Ba3PbCa4Te8 (I4/mmm, No. 139) was studied in PET-OMat-S (machine-learned potential), where its bulk modulus K equals 33 GPa.

Yttrium substituting for calcium (Y_{Ca}) in Ca2Pd9Sb4 (P-3m1, No. 164) (25% Y) was studied in HSE06, where its average DOS within approximately ±0.4 eV of the Fermi level equals 0.375 states/eV per atom.

Within PBEsol, Sb substituting for As (site 3 of 3) in Ba2Au3CuAs4 (C222) (1 in 12) is found to have a cell parameter a of 6.506 Å, a lattice constant b of 6.527 Å, a lattice constant c of 10.39 Å, an avg. dopant–NN distance (5 neighbors) of 2.786 Å and a relative change in volume per atom of 1.401 %.

The neutral yttrium self-interstitial (Y_{i}) in Y3Zn11 (C2/m, No. 12) (28-atom cell) was studied in BLYP, where its average DOS within approximately ±0.4 eV of the Fermi level equals 0.417 states/eV per atom.